Calculated properties

## Sc₂TiSnN (#123)
r2SCAN+D3(BJ) results
density of states N(E) averaged over approximately E_F ± 0.4 eV: 0.771 states/eV per atom

## In6GaBi (P4/mmm), Hg substituting for In (next to 4 Ga and 8 In), 1 in 24
hybrid DFT (HSE06) results
remark: doubtful: it includes the strain energy of another functional's geometry
ΔE_sub: -0.1 eV

## SrGa₂B₂O₇ (#63)
DFT (r2SCAN) results
calculated largest E_g near the Fermi energy: 4.852 eV
calculated highest occupied to lowest unoccupied eigenvalue gap: 4.852 eV

## ordered Al₀.₆In₀.₄P₀.₄Sb₀.₆ (#44)
PET-OMat-S (machine-learned potential) results
cell volume per atom: 28 Å³ per atom

## Sc₃RhAl₃Si₂ (#189), (101̄0) surface, 22.8 Å film
hybrid DFT (HSE06) results
calculated E_g: 0.0 eV

## Nb₆WPd (#139), Mo_{Nb} (next to 12 Nb, 1 Pd and 1 W), 1 in 24
DFT (r2SCAN) results
density of states N(E) averaged over approximately E_F ± 0.4 eV: 0.808 states/eV per atom

## CoPd₅As (#123), Pd_{As}⁰, 28-atom cell
DFT (r2SCAN) results
mean radial shift ⟨Δr⟩ of the defect's first neighbours (negative if inward): 0.100 Å
largest displacement of a host atom: 0.117 Å

## Ti3Sb (I4/mmm), neutral O interstitial, 36-atom cell
DFT (r2SCAN) results
density of states N(E) averaged over approximately E_F ± 0.4 eV: 0.957 states/eV per atom
spin polarization near E_F: 6.13 %
total magnetic moment per cell: 7.532 Bohr magnetons
max. atomic spin moment m_s: 0.807 Bohr magnetons

## Mg2TiO4 (P4122), Ga substituting for Ti, 1 in 4
r2SCAN-L results
total magnetic moment per cell: 1 Bohr magnetons
max. atomic spin moment m_s: 0.256 Bohr magnetons

## KCoCl₃, film, in (101̄0) orientation,, about 12 Å thick (on the ordered crystal's own axes), with Na for the outermost K
DFT (PBEsol) results
work function: 5.2 eV

## Ti2In5 (P4/mbm)
MS0 results
density of states N(E) averaged over approximately E_F ± 0.4 eV: 0.623 states/eV per atom

## Ba₃Sc₂Bi₄ (#12), Va_{Ba}⁰ (3-fold site), 27-atom cell, from the pure elements
SevenNet-0 (machine-learned potential) results
formation enthalpy: 2.9 eV

## ZrBr₂I₂ (#15), Va_{Zr}⁰, 30-atom cell
rVV10 results
calculated largest E_g near the Fermi energy: 0.899 eV
calculated highest occupied to lowest unoccupied eigenvalue gap: 0.745 eV

## Co₇CuAg₂ (#38)
EAM (force field) results
S-wave velocity of the polycrystalline material: 2.204 km s⁻¹
Debye temperature derived from elastic moduli: 318.1 K

## Mo₂VReTe₈ (#44), Va_{Te}⁰ (site 3 of 4), 24-atom cell, from the pure elements
rVV10 results
formation enthalpy: 2.7 eV

## VMo₂TaS₈ (#156), Va_{S}⁰ (site 6 of 8), 36-atom cell
HSE06+D3(BJ) results
remark: doubtful
spin polarization near E_F: -22.62 %
total magnetic moment per cell: 5.336 Bohr magnetons

## BaPd₅Ga₂ (#71), (1 0 0) surface, 9.9 Å film
DFT (PBEsol) results
calculated E_g: 0.0 eV

## CaGeO₃ (#148), (112̄0) surface, 7.7 Å film
DFT (r2SCAN) results
valence band maximum below the vacuum level: 6.2 eV

## MgPd₆Ga₈ (#148)
SevenNet-l3i5 (machine-learned potential) results
remark: without LO-TO splitting
highest-frequency Γ mode without LO–TO splitting: 264 1/cm

## MoRu₂Ni₂ (#107)
SevenNet-0 (machine-learned potential) results
shear modulus (VRH average): 41.56 GPa
isotropic Young's modulus in the Voigt–Reuss–Hill (VRH) scheme: 119.0 GPa
elastic stiffness constant C11: 318.6 GPa
elastic stiffness constant C12: 250.2 GPa
elastic stiffness constant C13: 290.9 GPa
elastic stiffness constant C33: 356.2 GPa

## NaCoNi2O6 (C2/m), neutral O vacancy (site 1 of 2), 30-atom cell
r2SCAN50 results
calculated largest E_g near the Fermi energy: 3.316 eV
calculated highest occupied to lowest unoccupied eigenvalue gap: 3.316 eV

## Pd₂AuBi₄ (#166), (101̄1) surface, 3.9 Å film
DFT-LDA results
work function: 4.3 eV

## IrRh₂, film, in (001) orientation,, about 11 Å thick, with Cu for the outermost Ir
DFT (r2SCAN) results
work function: 4.9 eV

## TiAl₂ (#10)
WC results
calculated E_g: 0.0 eV